Sr interstitial in hydrogenated amorphous silicon nitride (a-SiN:H, 20 at.% H), in the 0 charge state, mean over the most stable site of each cell / DFT (r2SCAN) (remark: this method missed its lab check; the glass is a bond-switching model; the guest binds to a flaw of the glass in some cells) / shortest Sr–X distance (X = any atom): 2.45 Å
interstitial Sr in fluorinated silica glass (SiOF) containing 7% F, in the +2 charge state, mean over the most stable site of each cell / DFT (r2SCAN) (remark: this method missed its lab check; the glass is a bond-switching model) / shortest Sr–X distance (X = any atom): 2.55 Å
Sr interstitial in a-SiO2, in the +2 charge state, mean over the most stable site of each cell / DFT (r2SCAN) (remark: this method missed its lab check; a learned potential made the glass) / shortest Sr–X distance (X = any atom): 2.59 Å